compound & system & method & remark & result \\
\hline
In-Ga-Zn oxide (amorphous, 4:1:1 metal atomic ratio) & O vacancy holding one H (charge 0; as H on metal; the missing O was bonded to 2 In, 1 Ga and 1 Zn; nearest metals Zn at 2.0 Å, In at 2.3 Å, In at 2.3 Å, Ga at 2.3 Å and Ga at 3.3 Å) & LAK on r2SCAN geometries & not checked against measurements; a learned potential made the glass; it may ionize in a larger cell; this form is never the stable one in HSE06 & rms width of the whole ESR spectrum from In, Ga and H hyperfine coupling 106.7 mT; standard deviation of the complete electron paramagnetic resonance line shape from hyperfine coupling to all indium, gallium and hydrogen nuclei but the single largest contributor 45.9 mT; spin participation ratio (as a fraction of a cell of about 170 atoms) 0.063 \\
monoclinic gallium sesquioxide & Li substitutional on Ga adjacent to a C substitutional on O, lowest-energy configuration for each charge state & HSE06 & not checked against measurements & lowest eigenvalue of the elastic dipole tensor in charge state +2, with the Fermi level at the VBM (positive for lattice expansion) 4.3 eV; intermediate principal value of the force dipole tensor (elastic dipole, positive for dilation of the crystal) in the +2 charge state, E$_{F}$ at the valence band top 11.8 eV; maximum eigenvalue of the elastic dipole tensor P$_{ij}$ for q = +2 and E$_{F}$ = E$_{VBM}$ (positive = expansive) 23.1 eV \\